DFT results

Q: What does transition-state theory on r2SCAN+rVV10 give for tricarbonyl(trimethylenemethane)ruthenium adsorbed on a full inhibitor layer of acetic acid (bound by AcOH + OH* → C2H3O2* + H2O; 6.7 per nm²), less one molecule per cell, on amorphous HfO2 surface with an OH density of 6.7 nm⁻² (1.19 nm² cell, gas at 10 Pa) (remark: not checked against measurements; one patch of a glass that a learned potential made; with estimated vibrations)?
A: The lg θ_eq for molecular adsorption at 250 °C, with no reactions considered is -9.5.

Q: What does transition-state theory on optB88-vdW//r2SCAN+rVV10 give for isopropoxodimethylaluminium adsorbed on a full inhibitor layer of (dimethylamino)trimethylsilane (bound by SiMe3(NMe2) + H* → SiC3H9* + C2H7N; 2.7 per nm²) on amorphous Al2O3 with 7.2 OH per nm² (1.11 nm² cell, gas at 10 Pa) (remark: not checked against measurements; one patch of a glass that a learned potential made; the slab has a lower form; with estimated vibrations)?
A: The lg θ_eq for molecular adsorption at 250 °C, with no reactions considered is -6.3.

Q: What does transition-state theory on r2SCAN+rVV10 give for tetrakis(ethylmethylamido)hafnium adsorbed on a full inhibitor layer of ethanol (bound by EtOH → C2H5O* + ½ H2; 6.7 per nm²) on bare W(110) (1.48 nm² cell, gas at 10 Pa) (remark: not checked against measurements; with estimated vibrations)?
A: The lg θ_eq for molecular adsorption at 250 °C, with no reactions considered is -9.7.

Q: What does transition-state theory on rev-vdW-DF2//r2SCAN+rVV10 give for tetrakis(tert-butoxo)hafnium adsorbed on a full inhibitor layer of butylphosphonic acid (bound by BuPO3H2 + OH* → PC4H10O3* + H2O; 3.4 per nm²) on amorphous SiO2 with 4.1 OH per nm² (1.45 nm² cell, gas at 10 Pa) (remark: not checked against measurements; crowded by its periodic images; one patch of a glass that a learned potential made; the slab has a lower form; with estimated vibrations)?
A: The lg θ_eq for molecular adsorption at 250 °C, with no reactions considered is -9.1.

Q: What does transition-state theory on r2SCAN+rVV10 give for (2,4-dimethylpentadienyl)(ethylcyclopentadienyl)ruthenium adsorbed on clean (0001) surface of ruthenium (1.01 nm² cell, gas at 10 Pa) (remark: crowded by its periodic images; the adsorbed molecule has a nearly broken bond)?
A: The lg θ_eq for molecular adsorption at 250 °C, with no reactions considered is 0.0.

Task: estimate the transition-state theory on r2SCAN+rVV10 result for trichloro(cyclopentadienyl)hafnium adsorbed on a full inhibitor layer of aniline (bound by aniline → C6H6N* + ½ H2; 5.4 per nm²), less one molecule per cell, on clean (111) surface of copper (1.48 nm² cell, gas at 10 Pa) (remark: not checked against measurements; with estimated vibrations).
Answer: lg θ_eq for molecular adsorption at 250 °C, with no reactions considered -9.4

Task: estimate the transition-state theory on optB88-vdW//r2SCAN+rVV10 result for tetrakis(ethylmethylamido)hafnium adsorbed on hydroxylated m-ZrO2(-111) with 4.5 bridging OH/nm² (1.33 nm² cell, gas at 10 Pa) (remark: not checked against measurements; includes a rearrangement of the surface).
Answer: lg θ_eq for molecular adsorption at 250 °C, with no reactions considered -1.2

Q: What does transition-state theory on r2SCAN+rVV10 give for MoCl5 adsorbed on a full inhibitor layer of 1,2,4-triazole (bound by triazole → C2H2N3* + ½ H2; 5.6 per nm²), less one molecule per cell, on clean TiN (100) facet (1.78 nm² cell, gas at 10 Pa) (remark: not checked against measurements; with estimated vibrations)?
A: The lg θ_eq for molecular adsorption at 400 °C, with no reactions considered is -4.5.

Q: What does transition-state theory on r2SCAN+rVV10 give for MoO2Cl2 adsorbed on a full inhibitor layer of N,N-dimethylaniline (bound by PhNMe2 → C8H10N* + ½ H2; 2.0 per nm²) on clean (110) surface of molybdenum (1.54 nm² cell, gas at 10 Pa) (remark: not checked against measurements; with estimated vibrations)?
A: The lg θ_eq for molecular adsorption at 400 °C, with no reactions considered is 0.0.

Q: What does transition-state theory on r2SCAN+rVV10 give for (cyclopentadienyl)tris(dimethylamido)hafnium adsorbed on a full inhibitor layer of 1,2,4-triazole (bound by triazole + NH2* → C2H2N3* + NH3; 3.4 per nm²), less one molecule per cell, on amorphous Si3N4 with surface densities of 4.3 NH2 and 4.3 NH per nm² (1.16 nm² cell, gas at 10 Pa) (remark: not checked against measurements; one patch of a glass that a learned potential made; the slab has a lower form; with estimated vibrations)?
A: The lg θ_eq for molecular adsorption at 250 °C, with no reactions considered is -5.0.

Q: What does transition-state theory on rev-vdW-DF2//r2SCAN+rVV10 give for bis(ethylcyclopentadienyl)ruthenium adsorbed on amorphous Si2N2O slab bearing NH2 (1.7 nm⁻²), OH (3.4 nm⁻²) and NH (3.4 nm⁻²) (1.18 nm² cell, gas at 10 Pa) (remark: not checked against measurements; one patch of a glass that a learned potential made; the slab has a lower form)?
A: The lg θ_eq for molecular adsorption at 250 °C, with no reactions considered is -6.4.

Task: estimate the transition-state theory on HSE06-D3(BJ)//r2SCAN+rVV10 result for pyridine adsorbed on native copper oxide modeled as Cu2O(100) with 5.6 bridging OH nm⁻² (1.43 nm² cell, gas at 10 Pa) (remark: not checked against measurements).
Answer: lg θ_eq for molecular adsorption at 250 °C, with no reactions considered -5.2